Computed values

HfGeO4 (P-4m2), at 4 GPa by DFT (PBE) => calculated band gap 1.08 eV
hexagonal V2WSr3O9 (P63/mmc) by PBE+U => maximum spin magnetic moment on a single atom 1.820 μB
CdI2-type hafnium(IV) sulfide, under biaxial strain of +3% in the (0001) plane, other dimensions fixed by GW (G0W0@LDA) => calculated minimum vertical band gap 2.911 eV
monoclinic AlInO3 (Cc) by MACE-MPA-0 (machine-learned potential) => average volume per atom 15.5 Å³ per atom
orthorhombic ordered Cd0.25Zn0.75S (Amm2) by DFT (PBEsol) => average volume per atom 21.7 Å³ per atom
hexagonal ReWSe4 (P-6m2), pressurized to 1 GPa by r²SCAN+rVV10 => net magnetization 0.15 μB per atom
hexagonal AlAgAu2 (P-6m2), pressurized to 0.5 GPa by PET-OMAD-S (machine-learned potential) => average volume per atom 19.0 Å³ per atom
monoclinic WCu2Na2O6 (C2/m) by DFT (PBEsol) => average volume per atom 12.3 Å³ per atom
ZrHfN2 (P-6m2) by AM05 (remark: doubtful) => mean Fermi speed 4.950 10⁵ m/s
tetragonal Ti2CN (P4/mmm) by DFT (LDA) => heat of formation -1.59 eV per atom
rock-salt indium mononitride, (001) plane strained biaxially by -1.5% by DFT (PBE) => mean density of states in a window of roughly ±0.2 eV centred on E_F 0.018 states/eV per atom, strain energy per atom 5.008 meV/atom, mean biaxial stress (tension positive) -4.268 GPa
cubic Zr4CN3 (Pm-3m), (001) plane strained biaxially by -4.5% by rSCAN => mean density of states in a window of roughly ±0.2 eV centred on E_F 0.253 states/eV per atom